TaO(PO4) (space group Pnma) by an optimally tuned hybrid with spin-orbit coupling -> calculated energy gap 5.5 eV
pyrochlore Y2Ge2O7 (space group Fd-3m) by DFT-HSE06 -> calculated energy gap 5.3 eV
Ca$_{2}$P$_{2}$O$_{7}$ (space group C2/c) by DFT-HSE06 -> calculated energy gap 7.3 eV; vs experimental value: Ca2P2O7 (phase not stated): optical gap = 8.3 eV
Mg$_{3}$PtSi$_{4}$P$_{8}$ (space group P$\bar{4}$) by DFT-r2SCAN -> calculated energy gap 0.1 eV